Calculations on the GeH3-H + ClO⁻ reaction (Ge–H oxidation in water) (3 further explicit waters, etchant at 1 mol/L, one-step oxidation) with LC-ωPBE-D3(BJ)/SMD//B3LYP-D4 (remark: this method missed its lab check; B3LYP-D4 and ωB97M-V disagree, so the saddle may be misplaced; only the oxidant's O transfer was searched, and its Cl transfer may be much faster; ωB97M-V's barriers for Ge and SiGe are far above those from measured etch rates) yield a Gibbs energy barrier at 25 °C (largest rise from the reactants or any minimum reached first) of 160.7 kJ/mol and a log10 of the Eyring rate per bond in s⁻¹ (25 °C, 1 mol/L of etchant) of -15.4.
Calculations on Si–Si bond breaking by F⁻ attack on Si(SiH3)F2-SiH3 in water (cluster model for Si) (1 further explicit water, etchant at 1 mol/L, associative path) with DLPNO-CCSD(T)/CBS//B3LYP-D4 plus ωB97M-V/SMD solvation (remark: this method missed its lab check; rough, as its top isn't a saddle; with so few waters the barrier may be far off) yield a Gibbs energy barrier at 25 °C (largest rise from the reactants or any minimum reached first) of 62.1 kJ/mol and a log10 of the Eyring rate per bond in s⁻¹ (25 °C, 1 mol/L of etchant) of 1.9.
With ωB97M-V/SMD//B3LYP-D4, we obtain for the wet-etch step in which aqueous HF cleaves the Si-H bond on silicon (modeled as the cluster Si(SiH3)3-H) (no further explicit waters, etchant at 1 mol/L, direct path with no adduct) (remark: this method missed its lab check) a Gibbs energy barrier at 25 °C (largest rise from the reactants or any minimum reached first) of 175.8 kJ/mol, a log10 of the Eyring rate per bond in s⁻¹ (25 °C, 1 mol/L of etchant) of -18.0 and a log10 of the second-order Eyring rate constant per bond in L mol⁻¹ s⁻¹ (25 °C, dilute limit) of -18.0.
With LC-ωPBE-D3(BJ)/SMD//B3LYP-D4, we obtain for aqueous Ge–O cleavage of Ge(OH)3-OH by the HF/H3O⁺ pair (3 further explicit waters, etchant at 1 mol/L, its parts already together, associative path) (remark: this method missed its lab check) a Gibbs energy barrier at 25 °C (largest rise from the reactants or any minimum reached first) of 39.1 kJ/mol and a log10 of the Eyring rate per bond in s⁻¹ (25 °C, 1 mol/L of preassociated etchant) of 6.0.
With LC-ωPBE-D3(BJ)/SMD//B3LYP-D4, we obtain for the wet chemical oxidation of the Si-Si bond of SiH(SiH3)2-SiH3 (Si cluster model) with aqueous H2O2 (6 further explicit waters, etchant at 1 mol/L, multistep oxidation) (remark: this method missed its lab check) a Gibbs energy barrier at 25 °C (largest rise from the reactants or any minimum reached first) of 144.3 kJ/mol and a log10 of the Eyring rate per bond in s⁻¹ (25 °C, 1 mol/L of etchant) of -12.5.
Calculations on the aqueous-phase hydrolysis of the Sc-N linkage by water in the ScCl2(H2O)-NHSc(OH)2(H2O) cluster representing ScN (3 further explicit waters, in pure water, hydrolysis) with PBE0-D3(BJ)/SMD//B3LYP-D4 (remark: this method missed its lab check; the metal has fewer neighbors than in many solids, so may react far more easily than its film; the metal may hold too few waters; ωB97M-V's barriers on metals are below measured ones; forms with a further bridge, which can be much lower, were left out) yield a Gibbs energy barrier at 25 °C (largest rise from the reactants or any minimum reached first) of 58.5 kJ/mol and a log10 of the Eyring rate per bond in s⁻¹ (25 °C, in pure water) of 2.5.
Calculations on Si–Si bond breaking by F⁻ attack on SiF3-SiH(SiH3)2 in water (cluster model for Si) (3 further explicit waters, etchant at 1 mol/L, associative path) with DLPNO-CCSD(T)/CBS//B3LYP-D4 plus ωB97M-V/SMD solvation (remark: this method missed its lab check) yield a Gibbs energy barrier at 25 °C (largest rise from the reactants or any minimum reached first) of 61.1 kJ/mol and a log10 of the Eyring rate per bond in s⁻¹ (25 °C, 1 mol/L of etchant) of 2.1.
Calculations on In–O bond cleavage in InCl2(H2O)-OIn(OH)2(H2O) (a cluster model of In2O3) by H2O2 in aqueous solution with the reagent's O–O bond left intact (3 further explicit waters, etchant at 1 mol/L, an alternative to the lowest path found, a path on which the metal first binds the new group) with ωB97M-V/SMD//B3LYP-D4 (remark: this method missed its lab check; the metal has fewer neighbors than in many solids, so may react far more easily than its film; the metal may hold too few waters; ωB97M-V's barriers on metals are below measured ones; forms with a further bridge, which can be much lower, were left out) yield a Gibbs energy barrier at 25 °C (largest rise from the reactants or any minimum reached first) of 41.0 kJ/mol.
With r2SCAN-D4/SMD//B3LYP-D4, we obtain for the aqueous cleavage of the Si-N bond of Si(NH2)2(OH)-N(SiH3)2 (a cluster model of silicon nitride) by H2F3⁻ (3 further explicit waters, etchant at 1 mol/L, an alternative to the lowest path found, associative path) (remark: this method missed its lab check; the vibrations don't confirm a saddle; ωB97M-V's Si-N barriers are far below those from measured etch rates) a Gibbs energy barrier at 25 °C (largest rise from the reactants or any minimum reached first) of 74.7 kJ/mol.
Calculations on the aqueous cleavage of the Si-Si bond of SiH(OH)-Si on an edge of a ten-atom cage cut from silicon and capped with H, as on a (100) face (a cluster model of silicon) by acid hydrolysis with H3O⁺ (3 further explicit waters, etchant at 1 mol/L, an alternative to the lowest path found, direct path with no adduct) with PBE0-D3(BJ)/SMD//B3LYP-D4 (remark: this method missed its lab check; probably too high, as the hydronium must stay beside the bond) yield a Gibbs energy barrier at 25 °C (largest rise from the reactants or any minimum reached first) of 141.3 kJ/mol.
With PBE0-D3(BJ)/SMD//B3LYP-D4, we obtain for the aqueous cleavage of the Si-H bond of Si(OH)-H on an edge of a ten-atom cage cut from silicon and capped with H, as on a (100) face (a cluster model of silicon) by HF2⁻ with NH4⁺ (3 further explicit waters, etchant at 1 mol/L, its parts already together, an alternative to the lowest path found, associative path) (remark: this method missed its lab check; rough, as a constrained structure stands in for a saddle) a Gibbs energy barrier at 25 °C (largest rise from the reactants or any minimum reached first) of 93.3 kJ/mol.
Calculations on H3PO4-mediated water attack that cleaves the Si–O bond of Si(CH3)2(OH)-OH (a molecular model of a low-κ organosilicate) in aqueous solution (3 further explicit waters, etchant at 1 mol/L, direct path with no adduct) with LC-ωPBE-D3(BJ)/SMD//B3LYP-D4 (remark: this method missed its lab check) yield a Gibbs energy barrier at 25 °C (largest rise from the reactants or any minimum reached first) of 86.8 kJ/mol and a log10 of the Eyring rate per bond in s⁻¹ (25 °C, 1 mol/L of etchant) of -2.4.
With DLPNO-CCSD(T)/CBS//B3LYP-D4 plus ωB97M-V/SMD solvation, we obtain for Si-Si bond cleavage in Si(SiH3)2(OH)-SiH3 (a cluster model of silicon) by NH3 in aqueous solution (3 further explicit waters, etchant at 1 mol/L, an alternative to the lowest path found, direct path with no adduct) (remark: this method missed its lab check) a Gibbs energy barrier at 25 °C (largest rise from the reactants or any minimum reached first) of 133.5 kJ/mol.
With ωB97M-V/C-PCM//B3LYP-D4, we obtain for SiHF2-SiH3 + HF2⁻ + NH4⁺ (aqueous Si–Si cleavage, Si cluster model) (3 further explicit waters, etchant at 1 mol/L, its parts already together, an alternative to the lowest path found, associative path) (remark: this method missed its lab check) a Gibbs energy barrier at 25 °C (largest rise from the reactants or any minimum reached first) of 78.4 kJ/mol.
Calculations on the aqueous cleavage of the Si-N bond of SiF3-NHSiH3 (a cluster model of silicon nitride) by HF2⁻ (2 further explicit waters, etchant at 1 mol/L, an alternative to the lowest path found, associative path) with r2SCAN-D4/SMD//B3LYP-D4 (remark: this method missed its lab check; ωB97M-V's Si-N barriers are far below those from measured etch rates) yield a Gibbs energy barrier at 25 °C (largest rise from the reactants or any minimum reached first) of 31.3 kJ/mol.
With ωB97M-V/SMD//B3LYP-D4, we obtain for Si–C bond breaking by OH⁻ ions in aqueous solution for SiF3–CH2F, a cluster model of an unexposed or plasma-treated low-k dielectric film (3 further explicit waters, etchant at 1 mol/L, associative path) (remark: this method missed its lab check) a Gibbs energy barrier at 25 °C (largest rise from the reactants or any minimum reached first) of 136.4 kJ/mol, a log10 of the Eyring rate per bond in s⁻¹ (25 °C, 1 mol/L of etchant) of -11.1 and a log10 of the second-order Eyring rate constant per bond in L mol⁻¹ s⁻¹ (25 °C, dilute limit) of 3.6.